Computed values

TlBO3 in R-3c, (10-14) face, against: water
functional: r²SCAN
semilocal IP: 7.20 eV
E_vac − E_CBM (semilocal DFT): 5.92 eV

Nb4O5I10 in C2, (001) face, against: water
functional: r2SCAN+rVV10
semilocal IP: 5.82 eV
E_vac − E_CBM (semilocal DFT): 4.95 eV

CaTiN2 in Pmmn, (001) surface, against: water
functional: r²SCAN
semilocal IP: 3.11 eV
E_vac − E_CBM (semilocal DFT): 2.02 eV